1. ScZrN2 (R-3m), (10-14) surface: PET-MAD, on structures that it relaxed and DFT didn't (remark: on (10−14), with the saddle 0.47 eV below the gas) MLIP activation barrier E_a for H2O dissociation from the gas phase at MLIP-optimized geometries 0.00 eV